Simulation summary

* Y<sub>3</sub>NiAg<sub>2</sub> [P4/mmm]: MACE-MPA-0 (machine-learned potential) elastic stiffness constant C<sub>44</sub> 25.48 GPa, ν<sub>H</sub> 0.322, polycrystalline longitudinal sound velocity 3.951 km s⁻¹, transverse acoustic velocity v<sub>T</sub> in polycrystalline form 2.025 km s⁻¹, Debye characteristic temperature from elastic data 238.3 K
* Ni2Sn3 [P-3m1]: MACE-MPA-0 (machine-learned potential) elastic stiffness constant C<sub>44</sub> 5.11 GPa, ν<sub>H</sub> 0.443, polycrystalline longitudinal sound velocity 3.405 km s⁻¹, transverse acoustic velocity v<sub>T</sub> in polycrystalline form 1.094 km s⁻¹, Debye characteristic temperature from elastic data 138.0 K
* Ta<sub>2</sub>W<sub>2</sub>CN<sub>3</sub> [P3m1]: MACE-MPA-0 (machine-learned potential) elastic stiffness constant C<sub>44</sub> 84.78 GPa, ν<sub>H</sub> 0.341, polycrystalline longitudinal sound velocity 5.782 km s⁻¹, transverse acoustic velocity v<sub>T</sub> in polycrystalline form 2.838 km s⁻¹, Debye characteristic temperature from elastic data 432.8 K
* BaNi<sub>2</sub>Pb<sub>2</sub>O<sub>7</sub> [I4/mmm]: HSE06 hybrid DFT (remark: not the ground state) elastic stiffness constant C<sub>44</sub> 53.59 GPa, maximum site-projected spin moment 1.766 Bohr magnetons, ν<sub>H</sub> 0.299, polycrystalline longitudinal sound velocity 5.231 km s⁻¹, transverse acoustic velocity v<sub>T</sub> in polycrystalline form 2.804 km s⁻¹, Debye characteristic temperature from elastic data 394.0 K
* Mo<sub>4</sub>ZnSiC<sub>2</sub> [P-6m2]: DFT (PBEsol) elastic stiffness constant C<sub>44</sub> 143.6 GPa, ν<sub>H</sub> 0.277, polycrystalline longitudinal sound velocity 6.729 km s⁻¹, transverse acoustic velocity v<sub>T</sub> in polycrystalline form 3.735 km s⁻¹, Debye characteristic temperature from elastic data 530.0 K
* Mg<sub>3</sub>Rh<sub>3</sub>Ge [R-3m]: PET-MAD-S 1.6 (machine-learned potential) elastic stiffness constant C<sub>44</sub> 62.94 GPa, ν<sub>H</sub> 0.269, polycrystalline longitudinal sound velocity 5.433 km s⁻¹, transverse acoustic velocity v<sub>T</sub> in polycrystalline form 3.056 km s⁻¹, Debye characteristic temperature from elastic data 402.3 K
* Te<sub>2</sub>As<sub>2</sub>S [R-3m]: PET-OMat-S+D3(BJ) (machine-learned potential) elastic stiffness constant C<sub>44</sub> 13.83 GPa, ν<sub>H</sub> 0.275
* NiIr<sub>7</sub> [Fm-3m]: DFT (PBEsol) elastic stiffness constant C<sub>44</sub> 256.4 GPa, maximum site-projected spin moment 0.888 Bohr magnetons, ν<sub>H</sub> 0.255, polycrystalline longitudinal sound velocity 5.512 km s⁻¹, transverse acoustic velocity v<sub>T</sub> in polycrystalline form 3.162 km s⁻¹, Debye characteristic temperature from elastic data 436.7 K
* CuAlTe2 [I-42d]: DFT (PBEsol) elastic stiffness constant C<sub>44</sub> 34.14 GPa, maximum phonon frequency at Γ (simulation cell) 315.5 1/cm, ν<sub>H</sub> 0.308, polycrystalline longitudinal sound velocity 4.144 km s⁻¹, transverse acoustic velocity v<sub>T</sub> in polycrystalline form 2.180 km s⁻¹, Debye characteristic temperature from elastic data 242.3 K [experimental value: Debye temperature = 303 K (chalcopyrite)]
* BaMgAg [I4/mmm]: PET-MAD-S 1.6 (machine-learned potential) elastic stiffness constant C<sub>44</sub> 16.93 GPa, ν<sub>H</sub> 0.301, polycrystalline longitudinal sound velocity 3.009 km s⁻¹, transverse acoustic velocity v<sub>T</sub> in polycrystalline form 1.606 km s⁻¹, Debye characteristic temperature from elastic data 169.8 K
* Ga<sub>3</sub>AlP<sub>2</sub>Sb<sub>2</sub> [R3m]: PET-OMat-S (machine-learned potential) elastic stiffness constant C<sub>44</sub> 30.12 GPa, ν<sub>H</sub> 0.259, empirically estimated Vickers hardness 4.825 GPa, polycrystalline longitudinal sound velocity 4.707 km s⁻¹, transverse acoustic velocity v<sub>T</sub> in polycrystalline form 2.686 km s⁻¹, Debye characteristic temperature from elastic data 302.4 K
* Ga<sub>2</sub>CO [I-42d]: SevenNet-0 (machine-learned potential) elastic stiffness constant C<sub>44</sub> 63.06 GPa, ν<sub>H</sub> 0.357, polycrystalline longitudinal sound velocity 5.858 km s⁻¹, transverse acoustic velocity v<sub>T</sub> in polycrystalline form 2.761 km s⁻¹, Debye characteristic temperature from elastic data 398.2 K
* Hg<sub>5</sub>ZnS<sub>2</sub>Te<sub>4</sub> [P3m1]: PET-OMAD-S (machine-learned potential) elastic stiffness constant C<sub>44</sub> 11.13 GPa, ν<sub>H</sub> 0.366, polycrystalline longitudinal sound velocity 2.883 km s⁻¹, transverse acoustic velocity v<sub>T</sub> in polycrystalline form 1.324 km s⁻¹, Debye characteristic temperature from elastic data 142.5 K
* CsAcTeSe [R3m]: SevenNet-l3i5+D3(BJ) (machine-learned potential) elastic stiffness constant C<sub>44</sub> 12.89 GPa, transverse acoustic velocity v<sub>T</sub> in polycrystalline form 1.420 km s⁻¹, Debye characteristic temperature from elastic data 137.2 K
* Ag<sub>2</sub>LiAsTe<sub>4</sub> [I-4]: DFT (PBEsol) elastic stiffness constant C<sub>44</sub> 5.35 GPa, maximum phonon frequency at Γ (simulation cell) 355.4 1/cm, ν<sub>H</sub> 0.414, polycrystalline longitudinal sound velocity 2.828 km s⁻¹, transverse acoustic velocity v<sub>T</sub> in polycrystalline form 1.084 km s⁻¹, Debye characteristic temperature from elastic data 118.0 K
* SrCaNBr [R-3m]: PET-OMAD-S+D3(BJ) (machine-learned potential) elastic stiffness constant C<sub>44</sub> 38.87 GPa, ν<sub>H</sub> 0.231, polycrystalline longitudinal sound velocity 5.008 km s⁻¹, transverse acoustic velocity v<sub>T</sub> in polycrystalline form 2.960 km s⁻¹, Debye characteristic temperature from elastic data 355.0 K
* hcp Ag [P6<sub>3</sub>/mmc]: PET-OMAD-S (machine-learned potential) elastic stiffness constant C<sub>44</sub> 35.33 GPa, ν<sub>H</sub> 0.341, polycrystalline longitudinal sound velocity 3.965 km s⁻¹, transverse acoustic velocity v<sub>T</sub> in polycrystalline form 1.948 km s⁻¹, Debye characteristic temperature from elastic data 255.2 K [experimental value: Ag (Fm-3m): Poisson's ratio = 0.38 (bulk), transverse speed of sound = 1600 m/s, Debye temperature = 220 K (approximate, rounded value); Ag (fcc): longitudinal speed of sound = 3650 m/s (mode not stated in source)]
* Al<sub>4</sub>GeAs<sub>2</sub>Se [I-42m]: MACE-MPA-0+D3(BJ) (machine-learned potential) elastic stiffness constant C<sub>44</sub> 39.80 GPa, maximum phonon frequency at Γ (simulation cell) 367.1 1/cm, ν<sub>H</sub> 0.330, polycrystalline longitudinal sound velocity 5.767 km s⁻¹, transverse acoustic velocity v<sub>T</sub> in polycrystalline form 2.907 km s⁻¹, Debye characteristic temperature from elastic data 341.2 K
* TiNbGe [P-62m]: PET-OMAD-S (machine-learned potential) elastic stiffness constant C<sub>44</sub> 79.30 GPa, ν<sub>H</sub> 0.298, polycrystalline longitudinal sound velocity 5.817 km s⁻¹, transverse acoustic velocity v<sub>T</sub> in polycrystalline form 3.122 km s⁻¹, Debye characteristic temperature from elastic data 410.7 K
* Zr<sub>4</sub>InSiN<sub>2</sub> [P-6m2]: PET-OMat-S (machine-learned potential) elastic stiffness constant C<sub>44</sub> 86.17 GPa, ν<sub>H</sub> 0.283, polycrystalline longitudinal sound velocity 5.848 km s⁻¹, transverse acoustic velocity v<sub>T</sub> in polycrystalline form 3.218 km s⁻¹, Debye characteristic temperature from elastic data 418.1 K
* ZrTaMo<sub>2</sub> [Fm-3m]: DFT (PBEsol) elastic stiffness constant C<sub>44</sub> 33.75 GPa, Drude ħω_p (rms average over x, y and z) 8.195 eV, (ρλ)_avg over directions 5.088 10⁻¹⁶ Ω m², ν<sub>H</sub> 0.391, polycrystalline longitudinal sound velocity 4.832 km s⁻¹, transverse acoustic velocity v<sub>T</sub> in polycrystalline form 2.045 km s⁻¹
* Hf<sub>4</sub>CuGa [I422]: MACE-MPA-0 (machine-learned potential) elastic stiffness constant C<sub>44</sub> 49.70 GPa, ν<sub>H</sub> 0.352, polycrystalline longitudinal sound velocity 3.717 km s⁻¹, transverse acoustic velocity v<sub>T</sub> in polycrystalline form 1.775 km s⁻¹, Debye characteristic temperature from elastic data 222.0 K
* Mn<sub>3</sub>HgS<sub>2</sub>Te<sub>2</sub> [P3m1]: PET-OMat-S (machine-learned potential) (remark: not the ground state) elastic stiffness constant C<sub>44</sub> 10.27 GPa, ν<sub>H</sub> 0.366, polycrystalline longitudinal sound velocity 3.314 km s⁻¹, transverse acoustic velocity v<sub>T</sub> in polycrystalline form 1.525 km s⁻¹, Debye characteristic temperature from elastic data 168.9 K
* AlH<sub>3</sub> [R-3c]: PET-OMAD-S (machine-learned potential) elastic stiffness constant C<sub>44</sub> 14.18 GPa, ν<sub>H</sub> 0.240, polycrystalline longitudinal sound velocity 6.359 km s⁻¹, transverse acoustic velocity v<sub>T</sub> in polycrystalline form 3.720 km s⁻¹, Debye characteristic temperature from elastic data 613.0 K